Computed values

Task: estimate the r2SCAN+rVV10 result for a Ta(110)/HfO2(001) (baddeleyite structure) stack.
Answer: interlayer distance at the interface 1.43 Å

Task: estimate the r2SCAN+rVV10 result for a CuZn(110)/TiO2-ended SrTiO3(001) (cubic perovskite type) stack.
Answer: interlayer distance at the interface 2.49 Å

Task: estimate the r2SCAN+rVV10 result for an Os(0001)/GaN(10−10) (wurtzite type) stack.
Answer: interlayer distance at the interface 1.96 Å

Task: estimate the r2SCAN+rVV10 result for a Hf(0001)/CaMoO4(112) (scheelite type) stack (remark: the interface didn't stay intact).
Answer: interlayer distance at the interface 0.78 Å

Task: estimate the r2SCAN+rVV10 result for a Ni(001)/Nb2O5(111) (B-type pentoxide type) stack.
Answer: interlayer distance at the interface 1.45 Å

Task: estimate the r2SCAN+rVV10 result for a TiN(001)/Y2O3(110) (bixbyite type) stack.
Answer: interlayer distance at the interface 2.19 Å

Q: What does r2SCAN+rVV10 give for a Ru(0001)/Ga2O3(010) (β-gallia structure) stack (remark: the interface didn't stay intact)?
A: The interlayer distance at the interface is 1.48 Å.

Q: What does r2SCAN+rVV10 give for a Cr(110)/HfO2(−111) (baddeleyite structure) stack?
A: The interlayer distance at the interface is 1.36 Å.

Task: estimate the r2SCAN+rVV10 result for Re(0001) on HfO2(111) (baddeleyite structure).
Answer: interlayer distance at the interface 1.92 Å

Q: What does r2SCAN+rVV10 give for Ag(001) on HfO2(210) (polar orthorhombic hafnia structure)?
A: The interlayer distance at the interface is 1.95 Å.

Q: What does r2SCAN+rVV10 give for an Au(111)/AlPO4(10−12) (berlinite type) stack?
A: The interlayer distance at the interface is 2.73 Å.

Task: estimate the r2SCAN+rVV10 result for a Pd(111)/Bi2O3(010) (bismite type) stack.
Answer: interlayer distance at the interface 2.09 Å

Q: What does r2SCAN+rVV10 give for an Ir(001)/PtSi(111) (MnP type) stack?
A: The interlayer distance at the interface is 1.87 Å.

Task: estimate the r2SCAN+rVV10 result for Pt(111) on TaSi2(10−11) (C40 structure).
Answer: interlayer distance at the interface 1.62 Å

Q: What does r2SCAN+rVV10 give for Sb(0001) on SnO2(100) (rutile structure)?
A: The interlayer distance at the interface is 2.33 Å.

Task: estimate the r2SCAN+rVV10 result for an Ag(111)/Si2N2O(010) (sinoite type) stack.
Answer: interlayer distance at the interface 1.92 Å

Q: What does r2SCAN+rVV10 give for a Pt(111)/LiF(001) (rock salt type) stack?
A: The interlayer distance at the interface is 2.90 Å.

Task: estimate the r2SCAN+rVV10 result for Nb(110) on Si-ended Ti3SiC2(0001) (312 MAX structure).
Answer: interlayer distance at the interface 1.99 Å

Task: estimate the r2SCAN+rVV10 result for a Rh(111)/Li3PO4(010) (lithiophosphate type) stack.
Answer: interlayer distance at the interface 2.37 Å

Q: What does r2SCAN+rVV10 give for Ir(001) on Sc2Si2O7(110) (thortveitite structure)?
A: The interlayer distance at the interface is 1.99 Å.

Task: estimate the r2SCAN+rVV10 result for a Pt(111)/Si3N4(10−10) (α-silicon nitride structure) stack.
Answer: interlayer distance at the interface 1.94 Å

Q: What does r2SCAN+rVV10 give for Co(0001) on Li3PO4(110) (lithiophosphate structure)?
A: The interlayer distance at the interface is 2.49 Å.

Q: What does r2SCAN+rVV10 give for Ag(111) on SiC(110) (zinc blende structure)?
A: The interlayer distance at the interface is 2.14 Å.

Q: What does r2SCAN+rVV10 give for a CuAu(101)/ZrO2(001) (tetragonal zirconia structure) stack?
A: The interlayer distance at the interface is 2.08 Å.